First-principles data

formula  space group  functional  remark  top optical phonon [cm-1]
hexagonal TiPtSi  #189  PBEsol  without LO-TO splitting  410